First-principles data

Within r²SCAN, Se_Si substitutional impurity at the PtSi(001)∥Si(001) interface (incorporated dose: 0.84x10^14 at/cm2) (remark: an idealized interface; this method failed its lab check) is found to have an E(Si site, bulk PtSi) − E(main interface site) of 2.55 eV.

GaN with an amorphous Al0.9Y0.1O1.5 overlayer was studied in r2SCAN with hybrid band edges (remark: a learned potential made the glass; this method failed a lab check: barrier for electrons), where its conduction band offset Ec(Al0.9Y0.1O1.5) − Ec(GaN) equals 2.451 eV.

CuInSe2(110) [I-42d] on CuGaTe2(110) [I-42d] was studied in r2SCAN+rVV10 with HSE06 band edges (remark: this method missed its lab check), where its conduction band offset Ec(CuInSe2) − Ec(CuGaTe2) equals -0.88 eV.

Within r2SCAN+rVV10 with HSE06 band edges, P63/mmc Ta4AlC3(0001) on R-3m Ba3P2O8(0001) (remark: this method failed a lab check: a barrier's change between two metals on one substrate) is found to have a φBn of 4.74 eV and a φBp of 2.32 eV.